Calculations on Co3Mn (Pm-3m) with MACE-MPA-0 (machine-learned potential) (remark: not the ground state) yield a ΔE (vs. Pmmm phase) of -16.63 meV atom⁻¹.